DFT results

Formula & Symmetry & Functional & Result \\
\hline
potassium rhenium fluoride (KReF$_8$) & No. 129 & DFT-r2SCAN & mean Bader effective charge Q$_B$ of K 0.94 e; mean Bader effective charge Q$_B$ of Re 3.54 e; mean Bader effective charge Q$_B$ of F -0.56 e \\
La11Y5O24 & C2 & DFT-r2SCAN & mean Bader effective charge Q$_B$ of La 2.09 e; mean Bader effective charge Q$_B$ of Y 2.22 e; mean Bader effective charge Q$_B$ of O -1.42 e \\
Ba$_4$Fe$_2$S$_4$I$_5$ & No. 87 & r2SCAN+rVV10 & mean Bader effective charge Q$_B$ of Ba 1.52 e; mean Bader effective charge Q$_B$ of Fe 0.98 e; mean Bader effective charge Q$_B$ of S -1.07 e; mean Bader effective charge Q$_B$ of I -0.75 e \\
Pt-Au-Zn compound PtAu$_5$Zn$_8$ & No. 82 & DFT-r2SCAN & mean Bader effective charge Q$_B$ of Pt -1.05 e; mean Bader effective charge Q$_B$ of Au -0.67 e; mean Bader effective charge Q$_B$ of Zn 0.55 e \\
RaGdCuO$_2$(BO$_3$) & No. 100 & r2SCAN+U & mean Bader effective charge Q$_B$ of Ra 1.63 e; mean Bader effective charge Q$_B$ of Gd 2.20 e; mean Bader effective charge Q$_B$ of Cu 1.11 e; mean Bader effective charge Q$_B$ of B 2.41 e; mean Bader effective charge Q$_B$ of O -1.47 e \\
lanthanum cobalt silicide (LaCo$_2$Si) & No. 63 & DFT-r2SCAN & mean Bader effective charge Q$_B$ of La 1.44 e; mean Bader effective charge Q$_B$ of Co -0.61 e; mean Bader effective charge Q$_B$ of Si -0.22 e \\
Mg4NiAg3 & P4/mmm & DFT-r2SCAN & mean Bader effective charge Q$_B$ of Mg 1.55 e; mean Bader effective charge Q$_B$ of Ni -1.77 e; mean Bader effective charge Q$_B$ of Ag -1.48 e \\
Sr-Zn-Ga compound Sr$_2$Zn$_5$Ga$_3$ & No. 115 & DFT-r2SCAN & mean Bader effective charge Q$_B$ of Sr 1.36 e; mean Bader effective charge Q$_B$ of Zn -0.29 e; mean Bader effective charge Q$_B$ of Ga -0.42 e \\